Computed values

Compound  Symmetry  System  Method  Result
rhombohedral Al₄C₃  R3̄m, no. 166  copper substitutional on aluminum (Cu_Al) (site 2 of 2), 1 of 16 replaced  GAM  substitution energy 1.97 eV
Al6AsSb5  C2  (100) surface, 6.4 Å film  r2SCAN  electron affinity 4.91 eV